Computed values

When a (1 0 0)-oriented surface of BaThTe$_3$ [Pnma] is calculated with DFT (r2SCAN), the surface energy per unit area is 0.31 J/m2.
When a (1 1 2)-oriented surface of chalcopyrite zinc tin nitride is calculated with DFT (r2SCAN) (remark: may be polar), the surface energy per unit area is 1.99 J/m2.
We ran DFT (r2SCAN) on the (100) surface of Li2SiP2 [Fdd2] and found that its surface energy per unit area is 0.71 J/m2.
We ran DFT (r2SCAN) on a (1 0 0)-oriented surface of Ag$_2$Hg [Immm] and found that its surface energy per unit area is 0.73 J/m2.
When a (1 0 2)-oriented surface of Cs$_4$Al$_3$Ti$_4$BO$_{16}$ [I$\bar{4}$2m] is calculated with DFT (r2SCAN), the surface energy per unit area is 1.40 J/m2.
We ran DFT (r2SCAN) on a (2 1 0)-oriented surface of RhSnSbO$_6$ [P4$_2$nm] (remark: may be polar) and found that its surface energy per unit area is 1.66 J/m2.
We ran DFT (r2SCAN) on the (103) surface of ZnGaAlO4 [Imma] (remark: may be polar) and found that its surface energy per unit area is 1.73 J/m2.
When the (102) surface of BiScS3 [Pnma] is calculated with DFT (r2SCAN), the surface energy per unit area is 0.56 J/m2.
When a (1 1 0)-oriented surface of Li$_3$LaTi$_2$Nb$_2$O$_{12}$ [Pn$\bar{3}$] is calculated with DFT (r2SCAN), the surface energy per unit area is 1.29 J/m2.
In the lab, MgAl2O4 (spinel, Fd-3m) shows a mean surface energy of 1.8 J/m² (surface enthalpy, derived indirectly, oxide melt solution calorimetry). When a (1 0 0)-oriented surface of magnesium aluminum oxide spinel is calculated with DFT (r2SCAN) (remark: may be polar), the surface energy per unit area is 2.47 J/m2.
We ran DFT (r2SCAN) on a (1 1 0)-oriented surface of half-Heusler NbIrGe [F$\bar{4}$3m] and found that its surface energy per unit area is 2.47 J/m2.
We ran DFT (r2SCAN) on a (0 0 1)-oriented surface of Pd$_4$Pt$_{16}$As$_5$Se$_{11}$ [P1] and found that its surface energy per unit area is 0.79 J/m2.
We ran DFT (r2SCAN) on a (1 0 0)-oriented surface of NaPbMgInSe$_4$ [Imma] and found that its surface energy per unit area is 0.33 J/m2.
We ran DFT (r2SCAN) on a (2 1 1)-oriented surface of Ru$_2$AlGe [Fm$\bar{3}$m] and found that its surface energy per unit area is 2.25 J/m2.
When the (112) surface of Pd8Pt2Ga [C2/m] is calculated with DFT (r2SCAN), the surface energy per unit area is 1.53 J/m2.
When a (1 0 $\bar{2}$)-oriented surface of Ba$_2$CdTe$_4$ [Pc] is calculated with r2SCAN+rVV10, the surface energy per unit area is 0.45 J/m2.